Calculated properties

4H-silicon carbide, cobalt interstitial, 4H polytype, charge +1, 2 unpaired electrons, no free-carrier scattering, averaged over directions | HSE06 (partly with r²SCAN force constants) + T-matrix and Boltzmann transport (remark: the same calculation in r2SCAN missed its lab check on dopants that give free carriers; the defect's scattering is probably a little low; leaves out scattering by the defect's spin or reorientation; rough, as it's largely extrapolated to long waves) | phonon heat conductivity for 1 × 10²¹ defects per cubic centimeter at 300 K: 81.6 W m-1 K-1